DFT results

| formula | system | method | remark | -2/-3 trap level above the valence band edge of 4H-SiC [eV] |
|---|---|---|---|---|
| near-interfacial Ti atom occupying one Si site in a stack of SiO2 on the polar planes of 4H-SiC | 1.3 Å deep in 4H-SiC from interface 2, SiO2 on the (000-1) C face, 4-fold C-coordinated site | HISS | one site in one model; one charge is only metastable; includes a wider rearrangement of the stack; not converged with the cell's size; its depth differs with its charge | 4.47 |